Computed values

PET-OMat-S (machine-learned potential) run on orthorhombic ordered Sn₀.₂Si₀.₃Ge₀.₅ in Imm2, no. 44 finished: bulk modulus K = 58 GPa
MACE-MPA-0+D3(BJ) (machine-learned potential) run on WMoS3Te in Pmn21 finished: frequency of the lowest Γ-point optical mode (negative values denote imaginary frequencies) = 17.57 cm⁻¹
r2SCAN+rVV10 run on AgCoGaO3 in Pmn21, (100) surface, 4.0 Å film (remark: doubtful: it includes the strain energy of another functional's geometry) finished: specific surface energy = 0.8 J m-2
DFT (LDA) run on rutile germanium oxide in P4₂/mnm, no. 136, (100) face, 6.6 Å thick film finished: valence band maximum below the vacuum level = 8.8 eV
DFT (LDA) run on trigonal SnSSe in P3m1, no. 156, nanosheet, 2 layers thick finished: valence band maximum below the vacuum level = 6.1 eV
MACE-MPA-0 (machine-learned potential) run on beta-niobium subnitride, neutral missing nitrogen atom (v_N) (site 1 of 2), 27-site supercell, μ_N at the N-rich limit finished: formation energy E_f = 3.0 eV
DFT (r2SCAN) run on monoclinic PdNiSi₂ in P2₁/m, no. 11, (001) face, 17.5 Å thick film finished: density of states within about 0.2 eV of the Fermi energy = 0.342 states/eV per atom
PET-MAD-S 1.6 (machine-learned potential) run on monoclinic ordered Ta₀.₅Nb₀.₅As₀.₅P₀.₅ in Pc, no. 7 finished: frequency of the lowest Γ-point optical mode (negative values denote imaginary frequencies) = 110.1 cm⁻¹
SevenNet-l3i5 (machine-learned potential) run on HfTi2N3 in P-3m1 finished: bulk modulus K = 264 GPa
MACE-MPA-0 (machine-learned potential) run on white tin (elemental tin), (101) face, 11.3 Å thick film finished: specific surface energy = 0.4 J m-2; vs experiment: Sn (I41/amd): mean surface energy 0.68 J/m² (polycrystal)
DFT (PBEsol) run on rhombohedral Y₂TeO₆ in R3̄, no. 148, neutral missing yttrium atom (v_Y), simulation box of 36 atoms finished: average nearest-neighbor outward relaxation at the defect site = 0.269 angstrom, maximum displacement of a host atom from its unrelaxed position = 0.440 angstrom
DFT (PBE) run on ordered HfSTe₀.₅Se₀.₅, nanosheet (remark: doubtful) finished: E_vac − EF = 5.0 eV